{"formula": "otherwise bare Si(001)-2×1 with one C atom in the nearest like top site that isn't bonded to the site", "case": "reaction BH2* → BH* + H* (decomposition of an adsorbed fragment; the group's H moves to a surface Si atom that is three or more bonds from its site, and its B atom bonds to a surface Si atom that is bonded to its site) at the two atoms of one dimer (Si-BH2 and Si-H), cell cross-section 2.36 nm² parallel to the surface", "xc": "rev-vdW-DF2//r2SCAN+rVV10", "remark": "r2SCAN+rVV10 missed its lab check on barriers; the reference surface relaxed to a lower form; the surface rearranged as it relaxed", "activation energy [eV]": 1.13, "reverse activation energy [eV]": 0.68}
{"formula": "methyl-terminated amorphous SiO₂ with residual OH (2.8 Si-CH₃ and 1.4 OH per nm²), a model of SiOCH", "case": "reaction CH3O3S* + H* → MeSO3H at a full inhibitor layer of methanesulfonic acid (bound by MeSO3H + OH* → CH3SO3* + H2O; 0.7 per nm²), cell footprint 1.45 nm²", "xc": "ωB97M-V//r2SCAN+rVV10", "remark": "r2SCAN+rVV10 missed its lab check on layers' densities and losses; a lower path may exist; one patch of a glass that a learned potential made; the products lie above the transition state; the saddle may be that of another motion; the slab may have a lower form", "activation barrier [eV]": 1.06}
{"formula": "clean Si0.5Ge0.5(001)-2×1, strained to the lattice of Si (−2.0%)", "case": "reaction SiH4(g) → SiH3* + H* (dissociative adsorption) at the two atoms of one dimer (bare Ge and bare Ge), 2.36 nm² cell", "xc": "rev-vdW-DF2//r2SCAN+rVV10", "remark": "r2SCAN+rVV10 missed its lab check on barriers; one random arrangement of the alloy", "energy barrier measured from the adsorbed state [eV]": 0.72, "ΔE‡ measured from the infinitely separated reactants [eV]": 0.45, "reverse activation energy [eV]": 1.62, "E_a,overall (largest energy increase from any state to a later one) [eV]": 0.72}
{"formula": "otherwise H-saturated Si(001)(2×1)", "case": "reaction Si4H10(g) → Si2H5* + Si2H5* (dissociative adsorption) at the two atoms of one dimer (bare Si and bare Si), cell cross-section 2.36 nm² parallel to the surface", "xc": "rev-vdW-DF2//r2SCAN+rVV10", "remark": "r2SCAN+rVV10 missed its lab check on barriers; a lower path may exist", "energy barrier measured from the adsorbed state [eV]": 0.89, "ΔE‡ measured from the infinitely separated reactants [eV]": 0.14, "reverse activation energy [eV]": 2.80, "E_a,overall (largest energy increase from any state to a later one) [eV]": 0.89}
{"formula": "bare Nb(110)", "case": "reaction MoCl5 → MoCl4* + Cl* (dissociative adsorption), 1.23 nm² cell", "xc": "r2SCAN+rVV10", "remark": "this method missed its lab check on barriers; no saddle was found; the barrier from the intact adsorbed state is unknown", "activation energy relative to the initial point of the path [eV]": 0.00}
{"formula": "β-Si₃N₄(0001) surface with 6.0 NH₂/nm² and 6.0 NH/nm²", "case": "reaction N-Hf(NH2)2(NMe2)* + NH3 → N-Hf(NH2)3* + HNMe2 (co-reactant's ligand exchange; following N-H* + Hf(NMe2)4 → N-Hf(NMe2)3* + HNMe2 and then N-Hf(NMe2)3* + NH3 → N-Hf(NH2)(NMe2)2* + HNMe2 and then N-Hf(NH2)(NMe2)2* + NH3 → N-Hf(NH2)2(NMe2)* + HNMe2; the grafted Hf is bonded to one N, one NH and one NH2 of the surface), cell cross-section 1.50 nm² parallel to the surface", "xc": "ωB97M-V//r2SCAN+rVV10", "remark": "r2SCAN+rVV10 missed its lab check on barriers", "energy barrier measured from the adsorbed state [eV]": 1.02, "ΔE‡ measured from the infinitely separated reactants [eV]": 0.34, "energy barrier of the reverse surface reaction, from adsorbed products [eV]": 0.87, "overall barrier height, largest energy difference between any state and a later, higher one, counting desorption [eV]": 1.05}
{"formula": "non-crystalline HfO₂ with 6.7 surface OH groups per square nanometer", "case": "reaction BuPO3H2 → O2P(OH)Bu* + H* (by O-H scission; BuPO3H2 = butylphosphonic acid), cell footprint 1.19 nm²", "xc": "r2SCAN+rVV10", "remark": "this method missed its lab check on barriers; a lower path may exist; one patch of a glass that a learned potential made", "reaction barrier from the adsorbed state [eV]": 0.00, "transition-state level, with the zero of energy at the separated reactants [eV]": -2.20}
{"formula": "bare Pt(111)", "case": "reaction Ru(dmbd)(CO)3 → Ru(dmbd)(CO)2* + CO* (Ru(dmbd)(CO)3 = tricarbonyl(2,3-dimethylbutadiene)ruthenium), 1.07 nm² cell", "xc": "r2SCAN+rVV10", "remark": "this method missed its lab check on barriers; its electronic state is in doubt; the adsorbed molecule has a nearly broken bond", "reaction barrier from the adsorbed state [eV]": 0.11}
{"formula": "a-Al₂O₃ surface, F surface density 7.2 nm⁻²", "case": "ligand transfer F* + Hacac → acac* + HF, which hands acac to a top Al atom (originally bonded to 2 O and 2 F), simulation cell with a 1.11 nm² cross-section parallel to the surface", "xc": "ωB97M-V//r2SCAN+rVV10", "remark": "r2SCAN+rVV10 missed its lab check on barriers; a higher saddle may lie on the way; one patch of a glass that a learned potential made; the barrier may be largely the molecule's release from another site; the surface is metastable, as it has a lower form", "energy barrier from the adsorbed state [eV]": 1.34, "relative energy of the transition state, with the separated reactants as zero [eV]": -0.42, "transition-state energy relative to the adsorbed products [eV]": 0.14}
{"formula": "bare tetragonal SrTiO3(001), TiO2-ended", "case": "etch step *Ti + *OH + HCl(g) → *Ti-Cl + H2O(g) (HCl turning OH into H2O, with its Cl going to Ti; once the site has reacted with 1 HCl), 1.21 nm² cell", "xc": "RPBE//r2SCAN+rVV10", "remark": "not checked against measurements; a barrierless path may exist; the barrier may be largely the molecule's release from another site", "energy barrier from the adsorbed state [eV]": 0.34, "relative energy of the transition state, with the separated reactants as zero [eV]": 0.03, "transition-state energy relative to the adsorbed products [eV]": 0.45}
{"formula": "Ru(0001) with its terrace covered by 1.0 Br per nm²", "case": "etch step *Ru + *Br → RuBr(g) (the Ru is an adatom, and takes Br from the terrace), simulation cell with a 1.01 nm² cross-section parallel to the surface", "xc": "rev-vdW-DF2//r2SCAN+rVV10", "remark": "not checked against measurements; a structure isn't fully relaxed", "activation energy [eV]": 0.43}
{"formula": "amorphous MoO₃ with an OH density of 4.1 nm⁻², as a model of native Mo oxide", "case": "reaction O-H* + Hf(NO3)4 → O-Hf(NO3)3* + HNO3, cell footprint 1.46 nm²", "xc": "ωB97M-V//r2SCAN+rVV10", "remark": "r2SCAN+rVV10 missed its lab check on barriers; one patch of a glass that a learned potential made", "reaction barrier from the adsorbed state [eV]": 0.79, "transition-state level, with the zero of energy at the separated reactants [eV]": -0.32}